compound, system, theory, remark, ΔH(298 K) relative to separated reactants [kJ/mol]
reactant complex of the gas-phase reaction Ru(tmm)(CO)2 + Si(OOH)(OSiH3)3 → RuH(OOSi(OSiH3)3)(tmm)(CO)2, singlet; second reactant: a molecular model of a hydroperoxide; surface modeled: silica; tmm: trimethylenemethane, r2SCAN-D4//ωB97X-D3(BJ), not checked against measurements, -138.1
the reactant complex of the gas-phase reaction HfCpCl3 + Si(OH)(NH2)3 → Hf(OSi(NH2)3)CpCl2 + HCl, singlet; second reactant: a molecular model of a silanol on nitride; surface modeled: silicon nitride, ωB97M-V//ωB97X-D3(BJ), not checked against measurements, -108.0
reactant complex of the gas-phase reaction Al(CH3CH(CH3)O)(CH3)2 + SiH(NH2)3 → AlH(CH3)2 + Si(NH2)3(OCH(CH3)2), singlet; second reactant: a molecular model of a hydride on nitride; surface modeled: silicon nitride, ωB97M-V//ωB97X-D3(BJ), not checked against measurements, -110.0
gas-phase complex formed between HfI4 and cyclic NHSiH2NHSiH2 before they react to yield Hf(NHSiH2NHSiH2I)I3, singlet; second reactant: a molecular model of a silazane ring of two Si; surface modeled: silicon nitride, PW6B95-D3(BJ)//ωB97X-D3(BJ), not checked against measurements; a structure keeps a stray imaginary mode, -92.3
entrance-channel complex of the gas-phase NiCl2 + H2O → NiH(OH)Cl2 oxidative addition, S = 1, PBE0-D3(BJ)//ωB97X-D3(BJ), not checked against measurements, -79.0
the reactant complex of the gas-phase abstraction MoCl5 + SiCl3 → MoCl4 + SiCl4, triplet, ωB97M-V//ωB97X-D3(BJ), not checked against measurements, -13.3
intermediate of the gas-phase ligand exchange Ru(CH3)Cp(CO)2 + AlH3 → RuH(CH3)(CO)2 + AlH2Cp, "2S+1 = 1, both reactant-side and product-side bonds present", ωB97M-V//ωB97X-D3(BJ), not checked against measurements, -67.5
entrance-channel complex of the gas-phase Ru(C6H6) + Si(OH)(NH2)3 → RuH(OSi(NH2)3)(C6H6) reaction, triplet; second reactant: a molecular model of a silanol on nitride; surface modeled: silicon nitride, PW6B95-D3(BJ)//ωB97X-D3(BJ) (ωB97X-V for some structures), not checked against measurements, -111.1
gas-phase pre-insertion complex of AlF3 and SiF2 leading to Al(SiF3)F2, 2S+1 = 1, r2SCAN-D4//ωB97X-D3(BJ), not checked against measurements, -52.3
post-reactive complex in the gas-phase abstraction reaction of TiI4 with SiCl3 to give TiI3 and SiCl3I, spin doublet, r2SCAN-D4//ωB97X-D3(BJ), not checked against measurements, -61.3
the product complex of the gas-phase ligand exchange SiF4 + Al(CH3)2Cl → SiClF3 + Al(CH3)2F, singlet, r2SCAN-D4//ωB97X-D3(BJ), not checked against measurements, 1.0
intermediate in the gas-phase ligand metathesis Ga(C2H5)3 + AlCl3 → Ga(C2H5)2Cl + Al(C2H5)Cl2, "2S+1 = 1, both reactant-side and product-side bonds present", ωB97M-V//ωB97X-D3(BJ), not checked against measurements, -96.1
the reactant complex of the gas-phase silylation Cu(iPr-amd) + Si2H6 → Cu(SiH3) + SiH3N(C(CH3)(NCH(CH3)2))(CH(CH3)2), "singlet; iPr-amd: N,N'-diisopropylacetamidinate", r2SCAN-D4//ωB97X-D3(BJ), not checked against measurements, -149.1
reactant complex of the gas-phase oxidative addition Ru(PhEt) + HCl → RuH(PhEt)Cl, triplet; PhEt: ethylbenzene, r2SCAN-D4//ωB97X-D3(BJ) (ωB97X-V for some structures), not checked against measurements, -58.2
reactant complex of the gas-phase reaction CoCp(CO) + cyclo[NHSiH2NHSiH2] → CoH(cyclo[NSiH2NHSiH2])Cp(CO), triplet; second reactant: a molecular model of a silazane ring of two Si; surface modeled: silicon nitride, PBE0-D3(BJ)//ωB97X-D3(BJ), not checked against measurements; a structure keeps a stray imaginary mode, -47.3
intermediate in the gas-phase ligand metathesis VOCl3 + BH3 → VH(O)Cl2 + BH2Cl, "2S+1 = 1, both reactant-side and product-side bonds present", ωB97M-V//ωB97X-D3(BJ), not checked against measurements, -48.5
the product complex of the gas-phase reaction Hf(CH3O)(MeCp)2(CH3) + cyclo[NHSiH2NHSiH2] → Hf(cyclo[NSiH2NHSiH2])(MeCp)2(CH3) + CH3OH, singlet; second reactant: a molecular model of a silazane ring of two Si; surface modeled: silicon nitride, PW6B95-D3(BJ)//ωB97X-D3(BJ), not checked against measurements; a structure keeps a stray imaginary mode, -3.6
the product complex of the gas-phase ligand exchange Ti(N(CH3)2)4 + Al(CH3)3 → Ti(N(CH3)2)3(CH3) + Al(N(CH3)2)(CH3)2, singlet, PBE0-D3(BJ)//ωB97X-D3(BJ), not checked against measurements, -107.8
an intermediate of the gas-phase reaction Si(OCH3)3(CH2CH2CH3) + Si(NH2)4 → Si(NH2)(OCH3)2(CH2CH2CH3) + Si(NH2)3(OCH3), "singlet, with both the old and the new bonds; second reactant: a molecular model of an amino group; surface modeled: silicon nitride", ωB97M-V//ωB97X-D3(BJ), not checked against measurements, 41.7
product complex for the gas-phase ligand-exchange reaction NbBr5 + Al(CH3)3 → Nb(CH3)Br4 + Al(CH3)2Br, 2S+1 = 1, r2SCAN-D4//ωB97X-D3(BJ), not checked against measurements, -103.5
the reactant complex of the gas-phase reaction MoOF4 + Si(OH)2(OSiH3)2 → Mo(OSi(OH)(OSiH3)2)(OH)F4, singlet; second reactant: a molecular model of a geminal silanol; surface modeled: silica, PW6B95-D3(BJ)//ωB97X-D3(BJ), not checked against measurements, -38.0
product complex for the gas-phase ligand-exchange reaction IrCl(CO)3 + Al(CH3)3 → Ir(CH3)(CO)3 + Al(CH3)2Cl, 2S+1 = 1, PBE0-D3(BJ)//ωB97X-D3(BJ), not checked against measurements, -123.9
the reactant complex of the gas-phase oxidative addition IrCp + SiH2Cl2 → IrH(SiHCl2)Cp, triplet, r2SCAN-D4//ωB97X-D3(BJ), not checked against measurements; strong spin-orbit coupling is left out, -123.3
intermediate in the gas-phase ligand metathesis IrF6 + SiH(CH3)3 → IrHF5 + SiF(CH3)3, "quartet, whose only reacting bonds are the old Ir-F and the new Si-F", r2SCAN-D4//ωB97X-D3(BJ), not checked against measurements; strong spin-orbit coupling is left out, -27.5
entrance-channel complex of the gas-phase Pt(PF3)3 + Si2H6 → Pt(SiH3)2(PF3)3 oxidative addition, 2S+1 = 1, PBE0-D3(BJ)//ωB97X-D3(BJ), not checked against measurements, -46.4
Si(OH)(OSiH3)3···C6H5NHCH3 product complex formed from C6H5NH2 and Si(OCH3)(OSiH3)3 in the gas phase, singlet; second reactant: a molecular model of a methoxy group; surface modeled: silica, r2SCAN-D4//ωB97X-D3(BJ), not checked against measurements, -70.0
the product complex of the gas-phase protolysis HfF4 + HCl → HfClF3 + HF, singlet, PW6B95-D3(BJ)//ωB97X-D3(BJ), not checked against measurements, -13.5
intermediate of the gas-phase ligand exchange Ru(EtCp)(dmpd) + Al(CH3)3 → Ru(EtCp)(CH3) + Al(dmpd)(CH3)2, "singlet, with both the old and the new bonds; dmpd: 2,4-dimethylpentadienyl", PW6B95-D3(BJ)//ωB97X-D3(BJ), not checked against measurements, -9.3
an intermediate of the gas-phase ligand exchange TaF5 + Al(N(CH3)2)3 → Ta(N(CH3)2)F4 + Al(N(CH3)2)2F, "singlet, with both the old and the new bonds", PW6B95-D3(BJ)//ωB97X-D3(BJ), not checked against measurements, -186.1
entrance-channel complex of the gas-phase Ru(CO)4 + CH3OH → RuH(CH3O)(CO)4 oxidative addition, 2S+1 = 1, ωB97M-V//ωB97X-D3(BJ), not checked against measurements, -37.5
the reactant complex of the gas-phase abstraction Al(CH3CH(CH3)O)(CH3)2 + CH3 → Al(CH3C(CH3)O)(CH3)2 + CH4, doublet, PW6B95-D3(BJ)//ωB97X-D3(BJ), not checked against measurements, -28.1
product complex for the gas-phase ligand-exchange reaction Hf(CH3O)4 + Al(CH3)3 → Hf(CH3O)3(CH3) + Al(CH3O)(CH3)2, 2S+1 = 1, ωB97M-V//ωB97X-D3(BJ), not checked against measurements, -180.4